At the DFT (r2SCAN) level, hafnon (HfSiO₄) (element: O) shows a mean screening shift of O 1s of 2.33 eV.